Calculated properties

According to r²SCAN, a 2D form of ordered TiSe₀.₂₅S₁.₇₅ (uniaxial ε = +0.75% along the shortest lattice translation) (remark: doubtful: the cells may differ in a second way, such as a distortion that only some of them made, so their differences needn't come from the stated change) has an ionisation energy of 5.8 eV.
According to PET-OMAD-S (machine-learned potential), B₄InP₅ (Cm) has a V/N of 14 A^3/atom.
According to SevenNet-l3i5 (machine-learned potential), Ca3Ag2 (P4/mbm) has an elastic stiffness constant C44 of 18.80 GPa, a polycrystalline Poisson's ratio ν (Hill average) of 0.332, an aggregate compressional wave velocity VP of 3.606 km/s, a transverse elastic wave velocity in the polycrystal of 1.806 km/s and an elastic Debye temperature θD of 195.3 K.
According to PET-OMAD-S (machine-learned potential), ordered ZrGe₀.₅Si₀.₅Te₄ (Pmmm) has a ΔHf of -0.2 eV atom⁻¹.